compound & symmetry & system & functional & result \\
\hline
AlInIr2O8 & P-1 & - & r2SCAN meta-GGA & DOS near EF (about ±0.4 eV) 0.442 states/eV per atom \\
Ba2CN2H2 & P-3m1 & - & B1WC & calculated band gap 4.0 eV \\
C4Ge2Si3Sn3 & P3m1 & at p = 1 GPa & r2SCAN+rVV10 & DOS near EF (about ±0.4 eV) 0.123 states/eV per atom \\
Al3Ge2O14Sr3Ta & P321 & - & DFT-LDA & calculated band gap 4.0 eV \\
TiRuAs & P-62m & - & HSE06 hybrid DFT & DOS near EF (about ±0.2 eV) 0.460 states/eV per atom \\
FeMgPd6 & Cmcm & - & DFT (PBEsol) & net spin moment 0.5 μB per atom \\
F6HgMo & P63/mmc & - & r2SCAN+rVV10 & median optical transition energy E_med 0.931 eV \\
La2Sn3Zn5 & P-4m2 & - & r2SCAN+SOC & enthalpy of formation -0.3 eV per atom \\